Calculations on an ordered substitutional alloy with Mo occupying 1/16 of the Ru sites in Ru in #194 (neutral Ru15Mo cell of symmetry P-6m2) with DFT (r2SCAN) (remark: good to about 1 Å³) yield a misfit volume per Mo solute atom with respect to the pure host of 1.9 Å3.